AlGa2InSb4 (space group Amm2, #38) by MACE-MPA-0 (machine-learned potential) => formation energy -0.1 eV/atom
Cd2CaCs2Te4 (space group C2/m, #12) by r2SCAN => formation energy -1.2 eV/atom
Cu2Mg2Ca3As4 (space group P-3m1, #164) by PET-OMAD-S (machine-learned potential) => formation energy -0.9 eV/atom
Au2TeS (space group Cmc21, #36) by vdW-DF3-opt1 (remark: doubtful: it includes the strain energy of another functional's geometry) => formation energy 0.1 eV/atom
Zn3La2Ca (space group P4/mmm, #123) by LDA => formation energy -0.3 eV/atom
AlAuS2 (space group C2, #5) by LDA (remark: doubtful: it includes the strain energy of another functional's geometry) => formation energy -0.7 eV/atom
Sn3AgAu4 (space group Pmm2, #25) by PBEsol => formation energy -0.1 eV/atom
ReWMoS5Te (space group Cm, #8) by rVV10 => formation energy -0.6 eV/atom
Zr4AuGe (space group I422) by OFR2 => formation energy -0.5 eV/atom
SnHgNa2Se2S2 (space group C2, #5) by SevenNet-0 (machine-learned potential) => formation energy -0.7 eV/atom
AuKRbAs (space group P21/m, #11) by BEEF-vdW => formation energy -0.5 eV/atom
HfTaB4 (space group P6/mmm) by r2SCAN => formation energy -0.9 eV/atom
Mg3Cu2Se5 (space group R-3m) by PBEsol => formation energy -0.7 eV/atom
SnAu2SSe2 (space group Cmc21, #36) by PET-MAD-S 1.6 (machine-learned potential) (remark: doubtful: it relaxed to a cell whose proportions differ from the given one's by over 8%) => formation energy -0.2 eV/atom
delafossite CuScO2 (space group R-3m, #166) by AM05 (remark: doubtful: it includes the strain energy of another functional's geometry) => formation energy -2.3 eV/atom
Ca3PtO4 (space group I4/mmm) by WC (remark: doubtful: it includes the strain energy of another functional's geometry) => formation energy -2.3 eV/atom
InYLiCa (space group F-43m, #216) by MS2 (remark: doubtful: it includes the strain energy of another functional's geometry) => formation energy -0.3 eV/atom
AgIn3Au2 (space group R3m, #160) by r2SCAN => formation energy -0.2 eV/atom
SnPb4Te5 (space group Immm, #71) by r2SCAN+rVV10 (remark: doubtful: it includes the strain energy of another functional's geometry) => formation energy -0.4 eV/atom
Zn2Ni3La (space group P6/mmm, #191) by BEEF-vdW => formation energy -0.4 eV/atom
LaLuScMg3 (space group I4/mmm) by MACE-MPA-0 (machine-learned potential) => formation energy 0.0 eV/atom
Zr2Fe2Al (space group Immm) by r2SCAN => formation energy -0.1 eV/atom
Cu4Mg2Ca (space group I4/mmm, #139) by HSE06 (remark: doubtful: it includes the strain energy of another functional's geometry) => formation energy -0.1 eV/atom
SnZn2Sc3 (space group P4/mmm, #123) by r2SCAN => formation energy -0.5 eV/atom
LaPtGe2Al (space group I4mm) by r2SCAN+SOC => formation energy -0.9 eV/atom
Ge5S4Se (space group I4/mmm, #139) by TM (remark: doubtful: it includes the strain energy of another functional's geometry) => formation energy -0.2 eV/atom
Cu2Fe2Co (space group P2/m, #10) by r2SCAN => formation energy 0.1 eV/atom
Sc3Y2Al2N7 (space group R-3m) by r2SCAN => formation energy -1.8 eV/atom
GaIn2NAs2 (space group Imm2, #44) by PBEsol => formation energy 0.0 eV/atom
V2AlZn5 (space group C222) by r2SCAN => formation energy 0.0 eV/atom
Rb3AgBr2 (space group I4/mmm) by HSE06 => formation energy -1.2 eV/atom
Al3SbTe2 (space group Immm, #71) by PET-OMAD-S (machine-learned potential) => formation energy -0.2 eV/atom